Computed values

| Formula | Space group | Method | Result |
|---|---|---|---|
| CrZn$_{12}$ | I4/mmm, #139 | DFT-r2SCAN | mean Bader effective charge Q$_B$ of Cr 0.75 e; mean Bader effective charge Q$_B$ of Zn -0.06 e |
| CeAl | Cmcm, #63 | DFT-r2SCAN | mean Bader effective charge Q$_B$ of Ce 0.92 e; mean Bader effective charge Q$_B$ of Al -0.92 e |
| ZrOsAs | P-62m, #189 | DFT-r2SCAN | mean Bader effective charge Q$_B$ of Zr 1.62 e; mean Bader effective charge Q$_B$ of Os -0.78 e; mean Bader effective charge Q$_B$ of As -0.84 e |
| HgCdCl$_2$ | R-3m, #166 | r²SCAN+rVV10 | mean Bader effective charge Q$_B$ of Hg 0.02 e; mean Bader effective charge Q$_B$ of Cd 1.20 e; mean Bader effective charge Q$_B$ of Cl -0.61 e |
| Ca$_2$PdZn$_{16}$ | R3m, #160 | DFT-r2SCAN | mean Bader effective charge Q$_B$ of Ca 1.37 e; mean Bader effective charge Q$_B$ of Pd -0.69 e; mean Bader effective charge Q$_B$ of Zn -0.13 e |
| Pt$_2$Ag$_6$Au | C2/m, #12 | DFT-r2SCAN | mean Bader effective charge Q$_B$ of Pt -0.41 e; mean Bader effective charge Q$_B$ of Ag 0.16 e; mean Bader effective charge Q$_B$ of Au -0.17 e |
| Hf$_2$ZrNiPd$_3$As$_4$ | Pm, #6 | DFT-r2SCAN | mean Bader effective charge Q$_B$ of Hf 1.72 e; mean Bader effective charge Q$_B$ of Zr 1.67 e; mean Bader effective charge Q$_B$ of Ni -0.09 e; mean Bader effective charge Q$_B$ of Pd -0.52 e; mean Bader effective charge Q$_B$ of As -0.86 e |
| Cs$_2$RbScBi$_2$ | Ibam, #72 | r²SCAN+rVV10 | mean Bader effective charge Q$_B$ of Cs 0.69 e; mean Bader effective charge Q$_B$ of Rb 0.69 e; mean Bader effective charge Q$_B$ of Sc 1.51 e; mean Bader effective charge Q$_B$ of Bi -1.79 e |
| CrMn$_2$Ru$_5$ | Cm, #8 | DFT-r2SCAN | mean Bader effective charge Q$_B$ of Cr 0.77 e; mean Bader effective charge Q$_B$ of Mn 0.60 e; mean Bader effective charge Q$_B$ of Ru -0.39 e |
| La$_2$In$_3$Ge$_3$ | Pmmm, #47 | DFT-r2SCAN | mean Bader effective charge Q$_B$ of La 1.32 e; mean Bader effective charge Q$_B$ of In -0.14 e; mean Bader effective charge Q$_B$ of Ge -0.74 e |
| TiPd6Zn5 | P2/m | DFT-r2SCAN | mean Bader effective charge Q$_B$ of Ti 1.52 e; mean Bader effective charge Q$_B$ of Pd -0.59 e; mean Bader effective charge Q$_B$ of Zn 0.41 e |
| Ca3YSn12 | P4/mmm | DFT-r2SCAN | mean Bader effective charge Q$_B$ of Ca 1.33 e; mean Bader effective charge Q$_B$ of Y 1.56 e; mean Bader effective charge Q$_B$ of Sn -0.46 e |
| MgPdCu | Cm, #8 | DFT-r2SCAN | mean Bader effective charge Q$_B$ of Mg 1.58 e; mean Bader effective charge Q$_B$ of Pd -1.21 e; mean Bader effective charge Q$_B$ of Cu -0.37 e |
| zinc metatitanate (ZnTiO$_3$) | P-1, #2 | DFT-r2SCAN | mean Bader effective charge Q$_B$ of Zn 1.38 e; mean Bader effective charge Q$_B$ of Ti 2.27 e; mean Bader effective charge Q$_B$ of O -1.22 e |
| Tb$_2$Al$_3$Ge$_4$ | Cmce, #64 | DFT-r2SCAN | mean Bader effective charge Q$_B$ of Tb 1.52 e; mean Bader effective charge Q$_B$ of Al 1.48 e; mean Bader effective charge Q$_B$ of Ge -1.87 e |
| Hf$_3$NiSi$_3$ | C2/m, #12 | DFT-r2SCAN | mean Bader effective charge Q$_B$ of Hf 1.44 e; mean Bader effective charge Q$_B$ of Ni -0.93 e; mean Bader effective charge Q$_B$ of Si -1.13 e |
| MgRhIn$_2$ | Cmcm, #63 | DFT-r2SCAN | mean Bader effective charge Q$_B$ of Mg 1.54 e; mean Bader effective charge Q$_B$ of Rh -1.62 e; mean Bader effective charge Q$_B$ of In 0.04 e |
| Rb$_5$KI$_6$ | C2/m, #12 | r²SCAN+rVV10 | mean Bader effective charge Q$_B$ of Rb 0.82 e; mean Bader effective charge Q$_B$ of K 0.84 e; mean Bader effective charge Q$_B$ of I -0.82 e |
| SrMg$_3$Pt$_2$ | C2/m, #12 | DFT-r2SCAN | mean Bader effective charge Q$_B$ of Sr 1.40 e; mean Bader effective charge Q$_B$ of Mg 1.46 e; mean Bader effective charge Q$_B$ of Pt -2.89 e |
| layered perovskite Rb$_2$NiF$_4$ | - | r²SCAN+U | mean Bader effective charge Q$_B$ of Rb 0.90 e; mean Bader effective charge Q$_B$ of Ni 1.48 e; mean Bader effective charge Q$_B$ of F -0.82 e |
| NaUO$_2$(BO$_3$) | Pbcm, #57 | DFT-r2SCAN | mean Bader effective charge Q$_B$ of Na 0.91 e; mean Bader effective charge Q$_B$ of U 3.08 e; mean Bader effective charge Q$_B$ of B 2.42 e; mean Bader effective charge Q$_B$ of O -1.28 e |
| Na$_2$LiSb | P6$_3$/mmc, #194 | r²SCAN+rVV10 | mean Bader effective charge Q$_B$ of Na 0.78 e; mean Bader effective charge Q$_B$ of Li 0.86 e; mean Bader effective charge Q$_B$ of Sb -2.43 e |
| La$_8$RhCu$_2$ | C2/m, #12 | DFT-r2SCAN | mean Bader effective charge Q$_B$ of La 0.69 e; mean Bader effective charge Q$_B$ of Rh -2.16 e; mean Bader effective charge Q$_B$ of Cu -1.69 e |
| Rb$_4$YPu$_3$O$_{12}$ | Immm, #71 | r²SCAN+U | mean Bader effective charge Q$_B$ of Rb 0.84 e; mean Bader effective charge Q$_B$ of Y 2.27 e; mean Bader effective charge Q$_B$ of Pu 2.65 e; mean Bader effective charge Q$_B$ of O -1.13 e |